Calculated properties

r²SCAN predicts that the Σ13 coincidence site lattice (320)[001] symmetric tilt boundary in body-centred cubic Fe (remark: not checked against measurements; r2SCAN probably overstates its magnetism; may depend on the cell's size) has a reversible work of separation into plain, relaxed crystal faces of 3.88 J/m^2.
PBE0-D3(BJ)//ωB97X-D3(BJ) gives Ag⁻ production from gas-phase AgBr by electron attachment with Br atom loss (remark: not checked against measurements; includes a large, rough spin-orbit shift) a thermochemical threshold Eth(0 K) of 1.64 eV.
r2SCAN+rVV10 predicts that polar Pca2₁ HfO₂ with cation-site fractions of 3.12% La and 3.12% Ta (unstressed, one Hf₃₀LaTaO₆₄ SQS, uniform polarization inversion, polar → tetragonal → reversed polar) (remark: this method missed its lab check; real films switch at far lower fields) has an intrinsic coercive field from the maximum slope of the switching path, forward of 17.3 MV/cm and a theoretical intrinsic coercivity from the steepest slope of the polarization-reversal path, backward of 17.2 MV/cm.
scalar-relativistic r2SCAN gives an isolated neutral Rh–Cd atom pair (most stable electronic state found within the spin-unrestricted approach) a net number of unpaired spins at a separation of 1.8 Å of 1, a net number of unpaired spins at a separation of 2 Å of 1 and a net number of unpaired spins at a separation of 2.2 Å of 1.
r²SCAN gives an In atom (bonded to 5 O; 3.84 Å from the defect) at an O vacancy holding one H (charge -1; as H on metal; the missing O was bonded to 3 In and 1 Zn; nearest metals In at 1.8 Å, In at 2.0 Å, Zn at 2.1 Å, In at 3.2 Å and In at 3.4 Å) in non-crystalline In-Zn oxide of metal composition In:Zn = 2:1 (remark: such values missed their lab check, which had only other elements; a learned potential made the glass; it may ionize in a larger cell; metals trap two of the electrons, and in HSE06 such forms are almost never as stable as charge +1; includes a lasting rearrangement of the glass) a ¹¹⁵In C_Q of 165 MHz and an EFG asymmetry parameter η of 0.40.
rev-vdW-DF2 gives Bi_4 cluster on Si(100)-(2×1) with H on both dimer atoms, one apiece (minimum-energy configuration found, non-reacted with the surface) (remark: the same calculation in r2SCAN+rVV10 missed its lab check) an average binding energy per atom of the supported cluster, free-atom reference (positive = bound) of 2.36 eV and a ΔE of fission into supported clusters of size 2 and 2 of 2.91 eV.
r2SCAN-D4//ωB97X-D3(BJ) predicts that the gas-phase dissociative ionization e⁻ + TaF4(SMe) → TaF3(SMe) + F⁺ + 2 e⁻ (remark: not checked against measurements) has a thermochemical threshold Eth(0 K) of 23.57 eV.
PBE0-D3(BJ) predicts that gaseous AlCl2(NHiPr) has a R(Al-Cl), central atom-ligand of 2.083 Å, a R(Al-N), central atom-ligand of 1.746 Å, an IAO partial charge of the central Al atom of 1.09 e and a QTAIM charge on the central Al of 2.41 e.
HSE06 on r2SCAN+rVV10 geometries predicts that TiO₂:Al,Cl (α-PbO₂ structure, 1 Al_Ti and 1 Cl_O per cell of 16 f.u.) (lowest-energy configuration found, zero stress, space group P1) (remark: not checked against measurements; the α-PbO2-type cell's phonons weren't tested) has a computed E_gap of 4.14 eV.
rev-vdW-DF2 predicts that the reaction Mo((CH3)3CN)2* → Mo(CH3C(CH2)(CH3)N)((CH3)3CN)* + H* on Mo(111) (remark: this method missed its lab check) has an energy barrier for the surface reaction from the adsorbed initial state of 0.75 eV.
PBE0-D3(BJ)//ωB97X-D3(BJ) gives the gas-phase dissociation VOCl2 → VOCl + Cl (remark: not checked against measurements) a BDE at 0 K of 4.01 eV.
HSE06 predicts that interstitial C near the interface of SiO2 on the polar faces of 4H-SiC (0.6 Å into the amorphous SiO2 from interface 2, the C face, (000-1), of 4H-SiC against SiO2, bonded to 1 C + 2 O at charge +2, bonded to 1 C + 1 H + 1 O + 1 Si at charge -2) (remark: one site in one model; shallow levels aren't counted; includes a wider rearrangement of the stack) has a thermodynamically stable charge state with EF at the 4H-SiC valence band maximum of 2 e and a stable charge state at the CBM of 4H-SiC of 0.00 e.
r2SCAN on HSE06 geometries gives the Si self-interstitial (Siᵢ) in α-quartz SiO₂ (P3₂21, No. 154) (charge +3, spin 1/2, about C1 symmetry, nucleus: O with 3 Si at 1.72 to 1.78 Å, 1.78 Å from the atom with the most spin) (remark: this charge is never the stable one; in a test radical the isotropic part was over 25% off the all-electron value) a ¹⁷O Fermi contact term of -61.9 MHz and an anisotropic ¹⁷O hyperfine coupling constant b (A∥ = a + 2b) of -8.22 MHz.
B2GP-PLYP-D3(BJ)//ωB97X-D3(BJ) predicts that F atom loss from gaseous SOF₄ to form SOF₃ (remark: not checked against measurements) has a BDE at 0 K of 3.57 eV.
r2SCAN+rVV10 gives perovskite LaScO3 ((111) film at 0% biaxial strain, space group Pnma) (remark: not checked against measurements; functionals give different space groups) a mean distance between lanthanum and its coordinating neighbours of 2.522 Å, a shortest bond distance involving lanthanum of 2.387 Å, an effective coordination number (ECoN) of La of 6.6, a maximum displacement of lanthanum atoms from their ideal sites of 0.24 Å, a mean distance between scandium and its coordinating neighbours of 2.101 Å and a shortest bond distance involving scandium of 2.096 Å.
optB88-vdW//r2SCAN+rVV10 predicts that the reaction [C6H6N]* + MoO2Cl2 → Cl* + [C6H6N]MoO2Cl at a full inhibitor layer of aniline (bound by aniline + OH* → C6H6N* + H2O; 4.2 per nm²) on amorphous HfO₂ surface with an OH density of 6.7 nm⁻² (1.19 nm² supercell) (remark: not checked against measurements; an unconfirmed saddle; one patch of a glass that a learned potential made) has an ETS relative to the separated reactants of 0.25 eV and an activation energy from the adsorbed state of 0.83 eV.